According to r2SCAN on HSE06 geometries, La incorporated on the Al sublattice next to Y incorporated on the Al sublattice in α-Al2O3 (charge -1, spin 1/2, about C1 symmetry, nucleus: Al with 6 O at 1.83 to 2.01 Å, 2.98 Å from the atom with the most spin) has a ²⁷Al quadrupolar coupling constant of -4.26 MHz and a spin density integrated over the atom's Voronoi cell of 0.003 electrons.

At the rev-vdW-DF2 level, atomic Ir adsorbed on Al/Ir-terminated IrAl(110) precovered with 5.9 AlCl per nm² (1.02 nm² cell) (remark: this method missed its lab check on clean surfaces; an adsorbed state may be short-lived) shows an E_form relative to bulk Ir of -0.61 eV and a change in E_ads with respect to the pristine surface (positive = less strongly bound) of -2.32 eV.